NiPd (R-3m) by DFT-PBE → magnetization M 0.50 μ_B/atom
ordered GaSe0.5S0.5, sheet by revPBE+D3(BJ) (remark: doubtful) → E_vac − E_VBM 6.11 eV
TaWSe4 (P-6m2, No. 187), lattice parameters set to TaWS4 values by DFT-PBE → mean density of states in a window of roughly ±0.2 eV centred on EF 0.466 states/eV per atom
BiSb3S2Te4 (R3m, No. 160), +2.4% biaxial strain parallel to (001), zero out-of-plane strain by PBE+D3(BJ) → mean nearest-neighbour (NN) spacing 2.947 angstrom, distance from sulfur to the closest atom in its first coordination shell 2.751 angstrom, longest S–X distance (X = first-shell neighbor) 2.799 angstrom